First-principles data

| Crystal | Space group | Case | Functional | Remark | Energy of substitution [eV] |
|---|---|---|---|---|---|
| CaSO4 | P6422 | Ta substituting for S, 1 in 6 | DFT (PBEsol) | - | -0.18 |
| orthorhombic La5As4S | Fmmm | bismuth incorporated on the arsenic sublattice (Bi_As) (site 1 of 2), substituted fraction x = 1/12 | rev-vdW-DF2 | doubtful: it includes the strain energy of another functional's geometry | 1.66 |
| B20 nickel monosilicide | - | iron incorporated on the nickel sublattice (Fe_Ni), substituted fraction x = 1/16 | SevenNet-0 (machine-learned potential) | - | -0.19 |
| PtPd12In3 | P4/mmm | Cd substituting for In (site 1 of 2), 1 in 6 | PET-OMat-S (machine-learned potential) | - | 0.80 |
| orthorhombic AlB2P3 | Pmm2 | germanium incorporated on the aluminum sublattice (Ge_Al), substituted fraction x = 1/8 | DFT-LDA | doubtful: it includes the strain energy of another functional's geometry | 1.06 |
| tetragonal ZrNiGe | P4/nmm | bismuth incorporated on the germanium sublattice (Bi_Ge), substituted fraction x = 1/8 | DFT (PBEsol) | - | 1.77 |
| rhombohedral CaRuPd2Ga4 | R-3m | strontium incorporated on the calcium sublattice (Sr_Ca), substituted fraction x = 1/4 | DFT (PBEsol) | - | 0.03 |
| monoclinic Ti3ZnAl | C2/c | mercury incorporated on the aluminum sublattice (Hg_Al), substituted fraction x = 1/6 | DFT (PBEsol) | - | 0.43 |
| 6R-tantalum(IV) selenide | R3m | sulfur incorporated on the selenium sublattice (S_Se) (site 2 of 4), substituted fraction x = 1/16 | HSE06+D3(BJ) | - | -0.71 |
| monoclinic CdZn5S5Se | Cm | phosphorus incorporated on the sulfur sublattice (P_S) (site 1 of 5), substituted fraction x = 1/15 | HSE06 hybrid DFT | doubtful: it includes the strain energy of another functional's geometry | 2.77 |
| monoclinic GaAl5As4Sb2 | P2 | magnesium incorporated on the aluminum sublattice (Mg_Al) (site 1 of 3), substituted fraction x = 1/10 | r2SCAN+SOC | doubtful: it includes the strain energy of another functional's geometry | 0.52 |
| monoclinic GaAlNSb | Cc | arsenic incorporated on the nitrogen sublattice (As_N), substituted fraction x = 1/8 | DFT (PBEsol) | - | 0.81 |
| SnGe3 | Cm | Bi substituting for Ge (site 10 of 12), 1 in 36 | optB88-vdW | doubtful: it includes the strain energy of another functional's geometry | 0.66 |
| monoclinic Ga3AlSb4 | Pm | indium incorporated on the aluminum sublattice (In_Al), substituted fraction x = 1/4 | HSE06 hybrid DFT | - | 0.21 |
| cubic Ba2TiFeO6 | Fm-3m | molybdenum incorporated on the titanium sublattice (Mo_Ti), substituted fraction x = 1/4 | r2SCAN meta-GGA | doubtful | 0.65 |
| tetragonal Ti4O5 | I4/m | silver incorporated on the titanium sublattice (Ag_Ti), substituted fraction x = 1/16 | r2SCAN meta-GGA | - | 4.54 |
| monoclinic Hg2Zn2S3Te | Pm | bromine incorporated on the tellurium sublattice (Br_Te) (next to 3 Hg and 1 Zn), substituted fraction x = 1/4 | HSE06 hybrid DFT | - | -0.09 |
| tetragonal Ti2In5 | P4/mbm | silver incorporated on the indium sublattice (Ag_In) (site 1 of 2), substituted fraction x = 1/20 | PET-OMat-S (machine-learned potential) | - | 0.26 |
| Heusler TiCo2Al | Fm-3m | Cr substituting for Co, 1 in 16 | MACE-MPA-0 (machine-learned potential) | - | 1.36 |
| Mo3Ge4Si2 | C2/m | In substituting for Ge (next to 3 Ge, 5 Mo and 2 Si), 1 in 12 | r2SCAN+SOC | doubtful: it includes the strain energy of another functional's geometry | 1.05 |
| M-yttrium orthotantalate | C2/c | cerium incorporated on the yttrium sublattice (Ce_Y), substituted fraction x = 1/4 | r2SCAN meta-GGA | doubtful: it includes the strain energy of another functional's geometry | 0.67 |
| trigonal Zr2PdNi3Al2 | P3m1 | germanium incorporated on the aluminum sublattice (Ge_Al) (next to 3 Ni and 3 Pd), substituted fraction x = 1/8 | r2SCAN meta-GGA | - | 0.07 |
| hexagonal Cs2Ni3S4 | P6_3/mmc | arsenic incorporated on the sulfur sublattice (As_S) (site 1 of 2), substituted fraction x = 1/16 | SevenNet-0+D3(BJ) (machine-learned potential) | - | 0.97 |
| chalcopyrite CdSnAs2 | I-42d | Li substituting for Cd, 1 in 8 | MACE-MPA-0 (machine-learned potential) | - | -0.64 |